First-principles data

- CN4Ti5 (space group C2/m), double counting: following, bands: r2scan, kelvin: 600, wavelength: 5000: r2SCAN+DMFT at 600 K with no U on the anions, paramagnetic, from the conductivity under 0.5 eV DMFT plasma frequency from the optical conductivity below 0.5 eV 6.31 eV
- Ba3Cu2O5 (space group Immm): DFT-r2SCAN maximum local magnetic moment 0.44 Bohr magnetons, magnetization 0.00 T, energy change from FM to the most stable non-FM ordering -70 meV per magnetic atom